Within r2SCAN and r2SCAN+rVV10, Al1 Cd1 Sb1 Te1 in R3m (remark: signs depend on the cell's orientation) is found to have a linear electro-optic coefficient r33 of -3.73 pm/V, a linear electro-optic coefficient r22 of 2.52 pm/V, a linear electro-optic coefficient r51 of 2.16 pm/V and a linear electro-optic coefficient r13 of 1.92 pm/V.
Al6 O12 Sr4 Te1 in I-43m was studied in r²SCAN (remark: signs depend on the cell's orientation), where its linear electro-optic coefficient r41 equals 0.27 pm/V.
selenium monosulfide in C2 was studied in r2SCAN and r2SCAN+rVV10 (remark: signs depend on the cell's orientation), where its linear electro-optic coefficient r43 equals 0.59 pm/V and its linear electro-optic coefficient r32 equals 0.51 pm/V.
NaNbS6 (sodium niobium sulfide) in Cc was studied in r²SCAN (remark: signs depend on the cell's orientation), where its linear electro-optic coefficient r33 equals 0.27 pm/V, its linear electro-optic coefficient r21 equals 0.16 pm/V, its linear electro-optic coefficient r13 equals -0.10 pm/V and its linear electro-optic coefficient r51 equals 0.04 pm/V.